DFT results

BaNiO3 (P63mc), Nb substituting for Ni, 1 in 6
functional: DFT-r2SCAN
total spin magnetic moment of the cell: 0.999 μ_B
largest local magnetic moment (spin contribution): 0.830 μ_B

CdO (Pm-3n, No. 223), (001) slab, 11.4 Å thick
functional: DFT-r2SCAN
E<sub>surf</sub>: 0.94 J/m²
measured: CdO (Fm-3m): mean surface energy 0.5 J/m² (rough surface enthalpy from heat of dissolution of powder, heat of solution calorimetry)

Ru<sub>3</sub>Ta, slab model of the (0001) surface, ~9 Å thick, outermost Ru replaced by Rh
functional: DFT-HSE06
WF: 4.13 eV

AlGa<sub>2</sub>Li<sub>3</sub>S<sub>6</sub> (Cm, No. 8)
functional: DFT-HSE06
theoretical energy band gap: 2.44 eV

Be<sub>3</sub>GeLi<sub>6</sub>Si<sub>2</sub> (Imm2, No. 44)
functional: optB88-vdW
bulk modulus: 62 GPa

Ge11Si5 (Cm), neutral Si vacancy (site 3 of 5), 48-atom cell
functional: DFT-r2SCAN
remark: doubtful
total spin magnetic moment of the cell: 0.222 μ_B
largest local magnetic moment (spin contribution): 0.024 μ_B

AlAs<sub>5</sub>B<sub>4</sub>InSb (Cm, No. 8)
functional: PET-OMAD-S (machine-learned potential)
remark: doubtful: the cell and its end members may not have kept one structure
mixing enthalpy with respect to Cm Al<sub>2</sub>B<sub>4</sub>SbAs<sub>5</sub> and Cm In<sub>2</sub>B<sub>4</sub>SbAs<sub>5</sub>: 17.90 meV per atom

low-temperature orthorhombic CuLa<sub>2</sub>O<sub>4</sub>
functional: DFT-PBEsol
ΔE<sub>f</sub>: -2.66 eV per atom

C<sub>2</sub>Hf<sub>8</sub>N<sub>3</sub> (C2/m, No. 12), neutral vacant carbon site, simulation box of 26 atoms
functional: DFT-HSE06
D(E) averaged from about 0.4 eV below to about 0.4 eV above E<sub>F</sub>: 0.350 states/eV per atom

CaBi (P4/mmm), (110) surface, 13.1 Å film
functional: WC
remark: doubtful: it includes the strain energy of another functional's geometry
E<sub>surf</sub>: 0.52 J/m²

V2Pd3 (Cmcm), (110) surface, 8.9 Å film
functional: DFT-PBEsol
theoretical energy band gap: 0.00 eV

ZrTa5Mo6 (C2/m), neutral Ta vacancy (site 3 of 3), 24-atom cell
functional: r²SCAN+SOC
D(E) averaged from about 0.4 eV below to about 0.4 eV above E<sub>F</sub>: 0.954 states/eV per atom

AlN (F-43m, No. 216)
functional: DFT-HSE06
theoretical largest spacing between adjacent energy levels near the Fermi level: 4.546 eV
theoretical gap between the highest occupied and lowest unoccupied levels: 4.546 eV
measured: band gap 5.34 eV (zinc blende, indirect)

ScIr2Co (C2/m)
functional: r²SCAN+rVV10
mean atomic volume: 14.4 A^3/atom

W2VReS8 (Pmm2, No. 25), As-on-S substitution (site 4 of 4), 1 in 16
functional: rev-vdW-DF2
remark: doubtful: it includes the strain energy of another functional's geometry
substitutional energy: 2.05 eV

KSbZn (P-6m2, No. 187), indium on the zinc site, 1/8 substitution
functional: r²SCAN+D3(BJ)
remark: doubtful: the moment doesn't fit the electron count, so bands are partly filled on this k-mesh
total spin magnetic moment of the cell: 0.652 μ_B
largest local magnetic moment (spin contribution): 0.087 μ_B